Computed values

Calculations on CdPb2HgS3Se (space group Pm) with HSE06 (remark: without LO-TO splitting) yield a highest optical phonon frequency at Γ of 296 cm^-1.

Calculations on hexagonal Gd2O3 (space group P-3m1) (+2.25% shear strain between [1-100] and [0001]) with rigid-ion Morse (force field) yield a lowest zone-center optical phonon frequency (negative if imaginary) of 87.96 cm^-1.

Calculations on CuAuCa2P2 (space group P-6m2) with PBEsol+D3 yield a mean atomic volume of 18.7 Å³/atom.

Calculations on AgCu3Cs4 (space group Pmm2) with HISS yield a calculated energy gap of 0.00 eV.